Formula & Case & Theory & Strain energy [meV atom⁻¹] & Uniaxial stress (tension positive) [GPa] \\
\hline
h-boron nitride & +3.6% [1$\bar{1}$00] uniaxial strain, lateral dimensions fixed & LDA & 30.42 & 30.57 \\